crystal; symmetry; case; functional; remark; surface energy per unit area [J/m²]
CaHgBr2; R-3m; (11-20) surface, 6.2 Å film; MS-PBEl; doubtful: it includes the strain energy of another functional's geometry; 0.20